Calculated properties

The (110) surface of Ag7Cu (P4/mmm) (10.1 Å film) was studied in GGA-PBEsol, where its density of states within about 0.2 eV of the Fermi level equals 0.264 states/eV per atom.
Within GGA-PBEsol, the (100) facet of Hg₅SeTe₄ (I4̄) (5.1 Å thick) is found to have an ionization potential of 5.15 eV.
Within r2SCAN meta-GGA, Va_{Al}× (site 2 of 3) in MoRu₄Al₃ (P4/mmm) (32-atom host supercell) is found to have a mean outward shift of the defect site's first shell of neighbours of -0.021 Å and a largest shift of a host atom of 0.062 Å.
The (110) surface of Mg2NF (I41/amd) (5.9 Å film) was studied in GGA-PBEsol, where its calculated band gap equals 0.71 eV.
Within HISS, the (100) surface of VO (P4/nmm) (7.0 Å film) is found to have a density of states within about 0.2 eV of the Fermi level of 0.246 states/eV per atom.
NaAlI4 (I-4) was studied in r²SCAN+rVV10, where its calculated band gap equals 4.32 eV.
Within mBEEF, Co_{In} in zinc-blende indium(III) antimonide (1/16 substitution) (remark: doubtful: it includes the strain energy of another functional's geometry) is found to have a substitution energy of 1.39 eV.
O_{N} in Ti₃GaN₂ (P6₃/mmc) (1/16 substitution) was studied in HSE06 hybrid DFT, where its substitution energy equals -1.25 eV.
The (100) surface of SrPd2GaSi (P4/nmm) (4.3 Å film) was studied in r2SCAN meta-GGA, where its work function equals 3.37 eV.
Within HSE06 hybrid DFT, a thin (100)-oriented layer of Rh₄NiZn (thickness: approx. 13 Å, indexing: ordered cell, substitution: Fe for outermost Ni) (remark: doubtful) is found to have a work function of 4.70 eV.
Within SevenNet-l3i5 (machine-learned potential), LiMnPt₂Sn₂ (P4̄m2) is found to have a volume of 20.0 Å³ per atom.
Within DFT-LDA, a 2D sheet of Sb₆SeTe₈ is found to have an electron affinity of 4.71 eV.
Cs7Fe4F15 (P21/c) was studied in PBE0 (remark: doubtful), where its calculated widest gap near the Fermi level equals 4.005 eV.
Cᵢ× in RhZn₇ (Fm3̄m) (supercell of 32 atoms, under zinc-rich conditions) was studied in PET-OMat-S (machine-learned potential), where its defect formation energy equals 2.84 eV.
Within HSE06 hybrid DFT, Si_{Al} (next to 8 Al, 2 Nb, 1 Ta and 1 W) in TaNbWAl₉ (Fmm2) (1/27 substitution) is found to have a density of states within about 0.4 eV of the Fermi level of 0.286 states/eV per atom.
Within rev-vdW-DF2, the (110) facet of Ti₂MoCu (Fm3̄m) (6.5 Å thick) (remark: doubtful: it includes the strain energy of another functional's geometry) is found to have a surface energy of 2.31 J/m².